We ran r²SCAN+rVV10 shifted to the HSE06 gap on C7H10OS4Si (space group P-1, #2) and found that its direct absorption onset at α = 1 μm⁻¹ is 3.89 eV, its calculated absorption onset relative to the band gap is 0.12 eV, its direct absorption onset at α = 10 μm⁻¹ is 4.00 eV, its 589 nm absorption coefficient due to k-conserving transitions is 0.00 per μm and its photovoltaic efficiency limit of a 0.5 μm film from direct optical transitions is 0.1 %.

We ran DFT-r2SCAN on In2Pt2RhY3Zn (space group Amm2, #38) and found that its bandwidth of hyperbolic dispersion is 0.00 eV and its average interband dielectric loss factor ε″ over the 800–2500 nm band is 36.

When RbCoRhS3 (space group P21/m) is calculated with DFT-r2SCAN, the m*_DOS (electrons) is 4.9 m_e, the conduction band effective density of states Nc at 300 K is 2.7e+20 per cm³, the energy difference from the first conduction band to the next with the same spin is 0.12 eV, the effective hole mass is 4.5 m_e, the hole DOS mass mdh is 7.2 m_e and the hole effective density of states (Nv) at 300 K is 4.9e+20 per cm³.

When Ba2NbS6V (space group C2/m, #12) is calculated with DFT-r2SCAN, the effective mass of holes in the b direction is 1.4 m_e, the hole effective mass at 7° from the normal to the bc plane is 1.6 m_e and the hole mass 7° off the c-axis is 2.7 m_e.